First-principles data

Crystal & Symmetry & System & Theory & Remark & Result \\
\hline
Ba$_{6}$PtNi & P$\bar{3}$1c, No. 163 & - & GGA-PBEsol & - & bulk modulus B 15 GPa \\
Au$_{5}$Ag$_{4}$Ge & P4/mmm, No. 123 & - & r2SCAN+rVV10 & doubtful: it includes the strain energy of another functional's geometry & enthalpy of formation 0.00 eV/atom \\
MoZnInF6 & P312 & (11-20) surface, 5.5 Å film & LDA & - & largest atomic spin magnetic moment 2.529 μB \\
Fe4Co2PtNi & P4/mmm & neutral Ni vacancy, 32-atom cell, from the pure elements & GGA-PBEsol & - & formation enthalpy 2.29 eV \\